Simulation summary

Q: What does HSE06 give for Ti(i) in diamond cubic Si in No. 227 (charge +1, spin 3/2, about Td symmetry, nucleus: Si with 4 Si at 2.35 to 2.36 Å, 4.53 Å from the atom with the most spin, mean of 12 alike) (remark: the isotropic part lacks core polarization)?
A: The isotropic ²⁹Si hyperfine coupling a is -2.02 MHz and the axial ²⁹Si hyperfine coupling b (A∥ = a + 2b) is -0.13 MHz.

Task: estimate the HSE06 result for a B(C)-V(C) pair in 4H-SiC in No. 186 (4H polytype, charge 0, spin 1/2, on the quasi-cubic site of C and the quasi-cubic site of C, about C1 symmetry, nucleus: Si with 2 C at 1.87 Å and 1 B at 1.92 Å, 3.23 Å from the atom with the most spin) (remark: the isotropic part lacks core polarization).
Answer: isotropic ²⁹Si hyperfine coupling a -88.3 MHz and axial ²⁹Si hyperfine coupling b (A∥ = a + 2b) -10.3 MHz

Q: What does PBEsol on HSE06 geometries give for a V(Si)-H(i) pair in low quartz (SiO2) (charge +1, spin 1, about C1 symmetry, nucleus: Si with 4 O at 1.58 to 1.69 Å, 3.9 Å from the atom with the most spin) (remark: the isotropic part lacks core polarization)?
A: The isotropic ²⁹Si hyperfine coupling a is -0.01 MHz and the axial ²⁹Si hyperfine coupling b (A∥ = a + 2b) is -0.31 MHz.

Task: estimate the r2SCAN on HSE06 geometries result for P on Si's site next to a vacancy of N in beta-Si3N4 in P63/m (charge -1, spin 1/2, on the N site with 3 Si at a mean 1.74 Å, about C1 symmetry, nucleus: Si with 4 N at 1.72 to 1.74 Å, 5.4 Å from the atom with the most spin) (remark: this charge is never the stable one; the isotropic part lacks core polarization).
Answer: isotropic ²⁹Si hyperfine coupling a -32.4 MHz and axial ²⁹Si hyperfine coupling b (A∥ = a + 2b) -1.68 MHz

Task: estimate the r2SCAN on HSE06 geometries result for a V(O)-H(i) pair in Si2N2O in No. 36 (charge -2, spin 1/2, about C1 symmetry, nucleus: Si with 1 O at 1.64 Å and 3 N at 1.70 to 1.74 Å, 4.66 Å from the atom with the most spin) (remark: the isotropic part lacks core polarization).
Answer: isotropic ²⁹Si hyperfine coupling a -29.1 MHz and axial ²⁹Si hyperfine coupling b (A∥ = a + 2b) -1.95 MHz